Calculated properties

rev-vdW-DF2 run on the reaction MoF3* → MoF2* + F* on Mo(111) (remark: this method puts whole depositions too far uphill) finished: reaction energy (each species adsorbed separately) = 0.00 eV
r²SCAN+rVV10//rev-vdW-DF2 run on the reaction Al(CH3)2Cl2* + Cu* → Al(CH3)Cl2* + Cu(CH3)* on Al-terminated θ-CuAl2(001) (remark: this method puts whole depositions too far uphill; the surface itself rearranges) finished: reaction energy (each species adsorbed separately) = 0.18 eV
optB88-vdW//r²SCAN+rVV10 run on amorphous HfO2 with 6.7 OH per nm², reaction O-H* + Hf(NEtMe)4 → O-Hf(NEtMe)3* + HNEtMe (Hf(NEtMe)4 = tetrakis(ethylmethylamido)hafnium) at a full inhibitor layer of aniline (bound by aniline + OH* → C6H6N* + H2O; 4.2 per nm²), 1.19 nm² cell (remark: not checked against measurements; a surface atom is drawn up, over an unknown barrier; one patch of a glass that a learned potential made) finished: reaction energy (from the separated reactants to the adsorbed products) = -0.38 eV, reaction energy (from the separated reactants to the separated products) = 0.10 eV
r²SCAN+rVV10//rev-vdW-DF2 run on surface reaction HCl* + O* → OH* + Cl* on the Si-terminated tetragonal WSi2(112) surface (remark: not checked against measurements; the surface itself rearranges) finished: reaction energy (each species adsorbed separately) = -1.84 eV